{"compound": "Ba₂AlSi", "space_group": "No. 38", "method": "DFT-r2SCAN", "Ba 5d PDOS at E_F (states/eV/Ba atom)": 0.41, "Al 3p PDOS at E_F (states/eV/Al atom)": 0.37, "Si 3p PDOS at E_F (states/eV/Si atom)": 0.12}
{"compound": "Sr₂Pt₂Ga", "space_group": "No. 71", "method": "DFT-r2SCAN", "average net Bader charge per Sr atom [e]": 1.34, "average net Bader charge per Pt atom [e]": -1.36, "average net Bader charge per Ga atom [e]": 0.05}
{"compound": "Cs₃NpBr₆", "space_group": "No. 14", "method": "r²SCAN+rVV10", "ΔE_f [eV/atom]": -2.01}
{"compound": "La₃Ru₂Sn₇", "space_group": "No. 65", "method": "DFT-r2SCAN", "Re(ε) at 633 nm": 3.7, "imaginary dielectric function ε_2(633 nm)": 18}
{"compound": "Ag₂AuF₆", "space_group": "No. 15", "method": "DFT-r2SCAN", "highest spin moment in any atom-centred sphere [μ_B]": 0.30, "energy of the lowest competing magnetic order relative to the lowest altermagnetic order [meV per magnetic atom]": -3.1}
{"compound": "Mo3Fe8Ir", "space_group": "P3m1", "method": "DFT-r2SCAN", "remark": "metallic, and in good metals electrons carry most of the heat", "bulk-to-shear modulus ratio": 2.31, "speed of sound (longitudinal) [km s⁻¹]": 5.53, "v_t [km s⁻¹]": 2.90, "mean sound speed [km s⁻¹]": 3.24, "θ_Debye [K]": 412, "minimum lattice thermal conductivity κ_min [W/mK]": 1.2}
{"compound": "Tl₂PbTcBr₈", "space_group": "No. 10", "method": "DFT-HSE06", "computed smallest direct gap [eV]": 1.84}
{"compound": "Pt₄B", "space_group": "No. 68", "method": "DFT-r2SCAN", "boron electric field gradient (V_zz) [×10²¹ V/m²]": 1.38, "EFG asymmetry parameter η at the B site": 0.07, "abs(C_Q) for B [MHz]": 1.36, "highest NQR transition frequency for B [MHz]": 0.679}
{"compound": "Cs2MoS4", "space_group": "Pnma", "method": "r²SCAN+rVV10", "elastic constant C44 [GPa]": 7.3, "elastic constant C55 [GPa]": 9.5, "elastic constant C66 [GPa]": 8.5}
{"compound": "Ag₅AuSn", "space_group": "No. 15", "method": "DFT-r2SCAN", "tin 5p occupation number per atom": 3.1, "occupied Sn 5p band center relative to the Fermi level [eV]": -3.26}
{"compound": "ScZrNiIr", "space_group": "No. 216", "method": "DFT-r2SCAN", "fractional change in magnetic moment per fractional change in volume": 6.00, "inverse volume compressibility [GPa]": 158}
{"compound": "NpSiH", "space_group": "No. 63", "method": "DFT-r2SCAN", "plasma frequency [eV]": 2.32, "v_F,rms [×10⁵ m/s]": 3.84, "product of resistivity and mean free path [×10⁻¹⁶ Ω m²]": 37.6, "lowest Drude plasma frequency [eV]": 1.86, "maximum Drude plasma frequency [eV]": 2.81, "ρλ product along the best axis [×10⁻¹⁶ Ω m²]": 28.9}